First-principles data

BiAlPt2Hf2 in I-42d, #122
functional: r2SCAN
average QTAIM atomic volume of Hf: 14.9 Å^3
average QTAIM atomic volume of Pt: 30.8 Å^3
average QTAIM atomic volume of Al: 8.7 Å^3
average QTAIM atomic volume of Bi: 26.5 Å^3

PuPbTl2Br8 in P2/m, #10
functional: r²SCAN+rVV10
magnitude of the Pu spin magnetic moment with spin-orbit coupling: 3.84 μ_B